Computed values

Task: estimate the HISS result for a Si vacancy with added H near the interface of SiO2 on Si0.75Ge0.25(001) strained to Si (0.9 Å into the Si0.75Ge0.25 from interface 1) (remark: one site in one model; the passivant doesn't stay bonded at the defect; the defect moves or rebonds away from this site; includes a wider rearrangement of the stack; the same calculation in HSE06 missed its lab check).
Answer: (+1/0) charge transition level above the VBM of Si₀.₇₅Ge₀.₂₅ 0.04 eV and (0/-1) charge transition level above the VBM of Si₀.₇₅Ge₀.₂₅ 0.95 eV